First-principles data

[r²SCAN] orthorhombic MgRuB2 [Pnma]: calculated band gap E_g = 0.0 eV
[HSE06] Ti(CO3)2 [Pa-3]: calculated band gap E_g = 3.8 eV
[DD-r2SCANH with spin-orbit coupling] alpha′-Ga2S3 [Cc]: calculated band gap E_g = 3.5 eV; vs expt.: band gap 3.2 eV
[r²SCAN] rhombohedral LiCa3SbO6 [R-3c]: calculated band gap E_g = 4.5 eV
[HSE06] trigonal NaCaAlH2F4 [P321]: calculated band gap E_g = 5.1 eV
[r²SCAN] orthorhombic Ti3GeO8 [C222]: calculated band gap E_g = 2.8 eV
[HSE06] K2Nb4Mo2O17 [P-3m1]: calculated band gap E_g = 3.5 eV
[HSE06] monoclinic BiScO4 [P2/c]: calculated band gap E_g = 2.6 eV
[HSE06] Be4B6O13 [I-43m]: calculated band gap E_g = 8.6 eV
[G0W0 with spin-orbit coupling] monoclinic LiMgZnAlS4 [Pc]: calculated band gap E_g = 5.4 eV
[DD-RSH-CAM with spin-orbit coupling] rhombohedral Li2Ca2MgSn2Te6 [R3m]: calculated band gap E_g = 1.1 eV
[r²SCAN] monoclinic In2CrTe4 [C2] (remark: without spin-orbit coupling): calculated band gap E_g = 0.1 eV
[r²SCAN] SrCa2Al2N4 [C2]: calculated band gap E_g = 2.8 eV
[r²SCAN] triclinic Sr6Mo5O20(AsO4) [P-1]: calculated band gap E_g = 0.6 eV
[HSE06 with spin-orbit coupling] InSe [P-3m1]: calculated band gap E_g = 1.0 eV; vs expt.: InSe (phase not stated): band gap 1.2 eV (approximate)
[HSE06] cubic MgAl6As4Se4 [F-43m]: calculated band gap E_g = 2.1 eV
[HSE06] layered alpha-LiAlO2: calculated band gap E_g = 8.4 eV
[r2SCAN+rVV10] monoclinic K3Sr16Sm5As2S22 [C2/m] (remark: 4f levels left out): calculated band gap E_g = 1.5 eV
[HSE06] cubic YSF [P213]: calculated band gap E_g = 5.1 eV
[HSE06] tetragonal Li2HgZn2SnS6 [P-4]: calculated band gap E_g = 2.6 eV
[HSE06] orthorhombic SrCa2GeI2 [F222]: calculated band gap E_g = 1.1 eV
[r2SCAN+U] ZnFe7Si4O16 [P21/c]: calculated band gap E_g = 2.5 eV
[PBEsol] hexagonal NaLa3Zn4Sn4 [P-6m2]: calculated band gap E_g = 0.0 eV
[GW (G0W0 from r2SCAN)] alpha-Mg2SiO4: calculated band gap E_g = 8.4 eV; vs expt.: band gap 7.8 eV (forsterite)
[r2SCAN+U] tetragonal SrFeSi4O10 [P4/ncc]: calculated band gap E_g = 3.6 eV
[r2SCAN+U] monoclinic GdNiO2 [C2/m]: calculated band gap E_g = 2.3 eV
[r²SCAN] hexagonal KB3C3N2 [P-6m2]: calculated band gap E_g = 0.0 eV
[HSE06] tetragonal AgCuCdGeSe4 [I-4]: calculated band gap E_g = 0.8 eV
[r2SCAN+rVV10] monoclinic MnIn17Ga18As35S [Pm]: calculated band gap E_g = 0.3 eV
[DD-r2SCANH with spin-orbit coupling] monoclinic Zn2SnGeN4 [Pc]: calculated band gap E_g = 2.5 eV
[HSE06] triclinic CuZn14Hf13O42 [P1]: calculated band gap E_g = 1.3 eV
[HSE06] monoclinic PrCuS2 [P21/c] (remark: 4f levels left out): calculated band gap E_g = 2.0 eV